W substituting for Ti at the coincidence interface of C54 TiSi2(001) with Ru(0001), most stable site, one solute atom per 0.79 nm², matched at 1:3 surface cells, rotated by 29.9°, Ru strained by 2% and 1.4%, with a the shortest axis and c the longest; r2SCAN (remark: an idealized interface, with no sites tried inside the Ru); shortest W-Si distance from the solute 2.57 Å; shortest W-Ti distance from the solute 3.08 Å; Bader charge of the W solute 0.14 e; Voronoi volume of the W solute 14.2 Å³